{"formula": "α-Na2CO3", "measured": "Na2CO3 (C2/m): density = 2.53 g/cm³ (293 to 298 K), cohesive energy = 2809.5 kJ/mol (298 K)", "xc": "r2SCAN", "mass density [g/cc]": 2.44, "E_hull (compound itself excluded from the hull) [meV per atom]": 27, "cohesive energy (E_coh) [eV per atom]": 4.90}
{"formula": "CuAl2AsSe2", "sg": "I-4m2", "xc": "r2SCAN", "mass density [g/cc]": 4.41, "E_hull (compound itself excluded from the hull) [meV per atom]": 13, "cohesive energy (E_coh) [eV per atom]": 3.87}
{"formula": "YCu4Zn2", "sg": "I4/mmm", "xc": "PBEsol", "mass density [g/cc]": 7.94, "E_hull (compound itself excluded from the hull) [meV per atom]": 14, "total DOS at the Fermi energy [per eV per atom]": 0.46}
{"formula": "Sc4As3Se", "sg": "Cmmm", "xc": "r2SCAN+rVV10", "mass density [g/cc]": 4.95, "E_hull (compound itself excluded from the hull) [meV per atom]": 1, "cohesive energy (E_coh) [eV per atom]": 5.31, "total DOS at the Fermi energy [per eV per atom]": 0.23}
{"formula": "Ag", "sg": "Fm-3m", "measured": "density = 10.49 g/cm³ (at STP), cohesive energy = 284 kJ/mol", "xc": "r2SCAN", "mass density [g/cc]": 10.34, "E_hull (compound itself excluded from the hull) [meV per atom]": 4, "cohesive energy (E_coh) [eV per atom]": 2.86, "total DOS at the Fermi energy [per eV per atom]": 0.26}
{"formula": "Ca4NiGa3", "sg": "Pmm2", "xc": "r2SCAN+rVV10", "mass density [g/cc]": 3.59, "E_hull (compound itself excluded from the hull) [meV per atom]": 54, "cohesive energy (E_coh) [eV per atom]": 3.27, "total DOS at the Fermi energy [per eV per atom]": 0.54}
{"formula": "Sc5Te4", "sg": "I4/m", "xc": "r2SCAN+rVV10", "mass density [g/cc]": 5.08, "E_hull (compound itself excluded from the hull) [meV per atom]": 68, "cohesive energy (E_coh) [eV per atom]": 4.61, "total DOS at the Fermi energy [per eV per atom]": 0.69}
{"formula": "Cu2ZnGeTe2S2", "sg": "C2", "xc": "r2SCAN+rVV10", "mass density [g/cc]": 5.46, "E_hull (compound itself excluded from the hull) [meV per atom]": 56, "cohesive energy (E_coh) [eV per atom]": 3.48}
{"formula": "ScHf5N5", "sg": "C2/m", "xc": "r2SCAN", "mass density [g/cc]": 12.12, "E_hull (compound itself excluded from the hull) [meV per atom]": 32, "cohesive energy (E_coh) [eV per atom]": 7.25, "total DOS at the Fermi energy [per eV per atom]": 0.34}
{"formula": "Er2Hf2O7", "sg": "Fd-3m", "xc": "r2SCAN", "mass density [g/cc]": 9.53, "E_hull (compound itself excluded from the hull) [meV per atom]": 61}
{"formula": "Nb4CoGe", "sg": "P4/mcc", "xc": "r2SCAN", "mass density [g/cc]": 8.53, "E_hull (compound itself excluded from the hull) [meV per atom]": 34, "cohesive energy (E_coh) [eV per atom]": 5.97, "total DOS at the Fermi energy [per eV per atom]": 0.81}
{"formula": "β-K2CrO4", "measured": "density = 2.732 g/cm³", "xc": "r2SCAN+rVV10", "mass density [g/cc]": 2.88, "E_hull (compound itself excluded from the hull) [meV per atom]": -169, "cohesive energy (E_coh) [eV per atom]": 4.61}
{"formula": "Fe2Ga2S5", "sg": "P-3m1", "xc": "r2SCAN+rVV10", "mass density [g/cc]": 4.02, "E_hull (compound itself excluded from the hull) [meV per atom]": 51, "cohesive energy (E_coh) [eV per atom]": 4.13}
{"formula": "Li2Ti3O7", "sg": "P2_1/m", "xc": "r2SCAN", "mass density [g/cc]": 3.43, "E_hull (compound itself excluded from the hull) [meV per atom]": 20, "cohesive energy (E_coh) [eV per atom]": 6.17}
{"formula": "CaSc2O4", "sg": "Cmcm", "measured": "CaSc2O4 (Pnma): density = 3.89 g/cm³", "xc": "r2SCAN", "mass density [g/cc]": 3.89, "E_hull (compound itself excluded from the hull) [meV per atom]": 16, "cohesive energy (E_coh) [eV per atom]": 6.75}
{"formula": "KBa3Pt8", "sg": "R3m", "xc": "r2SCAN", "mass density [g/cc]": 13.37, "E_hull (compound itself excluded from the hull) [meV per atom]": -10, "cohesive energy (E_coh) [eV per atom]": 5.13, "total DOS at the Fermi energy [per eV per atom]": 0.26}